DFT (PBEsol) predicts that In substituting for Al in PtCuAl4 in I422 (25% In) has a density of states within about 0.4 eV of the Fermi energy of 0.379 states/eV per atom.
DFT-LDA predicts that a 2D slab of cadmium chloride in R$\bar{3}$m (3 layers thick) has an E$_{vac}$ − E$_{VBM}$ of 8.10 eV.
DFT (PBE) predicts that the (11$\bar{2}$0) surface of InGa$_{2}$Sb$_{2}$Bi in P3m1 (4.5-Å-thick slab) has an electron affinity (EA) of 3.50 eV.
DFT (PBEsol) gives the (010) surface of CoNiGeSi in Pmc2$_{1}$ (17.3-Å-thick slab) an E$_{vac}$ − E$_{F}$ of 4.45 eV.
DFT (PBE) gives Al2PAs in R3m a lattice parameter a of 3.971 Å, a cell parameter along the c axis of 38.92 Å, a calculated density of 2.996 g/cm^3, an average distance from each atom to its closest neighbor of 2.415 Å and a shortest interatomic contact of 2.386 Å.
DFT (PBE) predicts that the (010) surface of chalcostibite copper antimony disulfide (3.8-Å-thick slab) has an E$_{vac}$ − E$_{VBM}$ of 4.92 eV. In experiments on CuSbS2 (Pnma), the ionisation energy is 4.98 eV (XPS).
r2SCAN meta-GGA predicts that a (001) film of NaCl (about 14 Å thick, with Ag for the outermost Na) has a calculated minimum vertical band gap of 3.589 eV.
DFT (PBEsol) predicts that the (110) surface of c-boron arsenide (6.7-Å-thick slab) has an average distance from each atom to its closest neighbor of 2.023 Å, a distance between the top and bottom atomic planes of the slab of 5.423 Å and a shortest interatomic contact of 1.999 Å.
DFT-LDA gives the (11$\bar{2}$0) surface of Cd$_{2}$PCl in P3m1 (6.4-Å-thick slab) an electron affinity (EA) of 4.65 eV.
PET-MAD-S 1.6+D3(BJ) (machine-learned potential) gives Ga$_{2}$Sc$_{5}$InN$_{8}$ in P1 a G$_{H}$ of 59.40 GPa, a Hill-averaged Young's modulus of 156.4 GPa and a Γ-point frequency of the computational cell's topmost phonon branch of 677.4 cm⁻¹.
DFT (PBEsol) predicts that a neutral Na vacancy (next to 3 Cl and 3 I) in Na$_{3}$Li$_{3}$Cl$_{4}$I$_{2}$ in P2/m (relative to the pure elements, supercell of 24 atoms) has a formation enthalpy of 2.80 eV.
DFT (PBEsol) predicts that the (010) surface of silver(II,III) oxide in P2$_{1}$/c (4.6-Å-thick slab) has a surface energy per unit area of 1.05 J m⁻².
DFT (PBE) gives the (001) surface of NbV2Si6 in C222 (19.3 Å film) an average distance from each atom to its closest neighbor of 2.507 Å, a distance between the top and bottom atomic planes of the slab of 17.43 Å and a shortest interatomic contact of 2.446 Å.
PET-OMat-S (machine-learned potential) predicts that HfIn in Pnma has a cell volume per atom of 22.8 Å^3/atom.
DFT (PBEsol) predicts that LuNiZnIn in F-43m has a c$_{44}$ of 59.59 GPa, a Poisson's ratio from the Hill-averaged bulk and shear moduli of 0.326, a longitudinal sound velocity v$_{l}$ (polycrystalline) of 3.932 km s⁻¹, a S-wave velocity of the polycrystalline material of 1.997 km s⁻¹ and a Debye characteristic temperature from elastic data of 259.9 K.
DFT (PBEsol) predicts that the (010) surface of orthorhombic nickel germanide (6.9-Å-thick slab) has a density of states within about 0.2 eV of the Fermi energy of 0.471 states/eV per atom.
MACE-MPA-0 (machine-learned potential) predicts that the (10$\bar{1}$0) surface of wurtzite zinc oxide in P6$_{3}$mc (11.2-Å-thick slab) has a surface energy per unit area of 0.89 J m⁻².
HSE06@PBE gives a sheet of Bi4SSe5 in C2/m (1 layer) an E$_{vac}$ − E$_{VBM}$ of 6.23 eV.
DFT (PBEsol) gives LiFeN in P6$_{3}$mc a cell volume per atom of 10.5 Å^3/atom.
DFT-LDA gives the (001) surface of WMoC in P2$_{1}$/c (6.0-Å-thick slab) (remark: doubtful: it includes the strain energy of another functional's geometry) a surface energy per unit area of 3.78 J m⁻².
MACE-MPA-0 (machine-learned potential) predicts that cadmium hafnate in R32 has a c$_{44}$ of 33.82 GPa, a Poisson's ratio from the Hill-averaged bulk and shear moduli of 0.372, a longitudinal sound velocity v$_{l}$ (polycrystalline) of 4.608 km s⁻¹, a S-wave velocity of the polycrystalline material of 2.080 km s⁻¹ and a Debye characteristic temperature from elastic data of 293.1 K.
PET-OMAD-S (machine-learned potential) predicts that a neutral Se-on-S antisite (site 3 of 4) in Sn4S5TeSe2 in Cm (24-atom cell, from the pure elements) has a formation enthalpy of 0.17 eV.
DFT (PBEsol) predicts that the (001) surface of TaAg in P4/nmm (18.1-Å-thick slab) has an E$_{vac}$ − E$_{F}$ of 4.67 eV.
PET-OMAD-S (machine-learned potential) predicts that GaAlSbP in Cm has a G$_{H}$ of 33.26 GPa, a Hill-averaged Young's modulus of 84.68 GPa, a Γ-point frequency of the computational cell's topmost phonon branch of 428.7 cm⁻¹, an enthalpy of mixing ΔH$_{mix}$ from the Cm end members GaAlP$_{2}$ and GaAlSb$_{2}$ of 53.17 meV atom⁻¹, a Poisson's ratio from the Hill-averaged bulk and shear moduli of 0.273 and a theoretical Vickers hardness (H$_{v}$, empirical model) of 5.022 GPa.
r2SCAN meta-GGA gives a Se-on-I substitution (next to 6 Na) in KNa$_{3}$I$_{4}$ in Pm$\bar{3}$m (on 1 of 16 sublattice sites) a net magnetic moment of the simulation cell (spin only) of 0.999 μ_B and a largest local spin magnetic moment μ$_{spin}$ of 0.449 μ_B.
DFT (PBE) predicts that BaPb$_{2}$Ti$_{3}$O$_{9}$ in P3m1 has a cell volume per atom of 13.1 Å^3/atom.
HSE06@PBE predicts that the (11-20) surface of CdHgS2 in R3m (8.3 Å film) has an electron affinity (EA) of 4.38 eV.
r2SCAN+D3(BJ) gives a S-on-Te substitution in HfZrSe$_{3}$Te in P3m1 (on 1 of 4 sublattice sites) a lattice parameter a of 3.795 Å, a cell parameter along the c axis of 12.65 Å, a mean dopant–neighbour distance over the 3 closest atoms of 2.535 Å and a lattice volume change on a per-atom basis of -1.257 %.
PBE+D3(BJ) gives a 2D slab of ZnGe$_{2}$SiTe$_{2}$ in R3m (1L) an enthalpy of formation of 0.15 eV atom⁻¹.
DFT-LDA predicts that the (100) surface of NbW in Cmmm (9.6-Å-thick slab) (remark: doubtful: it includes the strain energy of another functional's geometry) has a surface energy per unit area of 3.76 J m⁻².
DFT (PBEsol) gives the (100) surface of Ba$_{3}$Ge$_{2}$ in P4$_{3}$2$_{1}$2 (12.5-Å-thick slab) a surface energy per unit area of 0.61 J m⁻².
rSCAN gives Ga2Al3As2Sb2P in Cm (remark: doubtful: it includes the strain energy of another functional's geometry) an enthalpy of mixing ΔH$_{mix}$ from the Cm end members Ga$_{2}$Al$_{3}$As$_{2}$Sb$_{3}$ and Ga$_{2}$Al$_{3}$As$_{2}$P$_{3}$ of 24.96 meV atom⁻¹.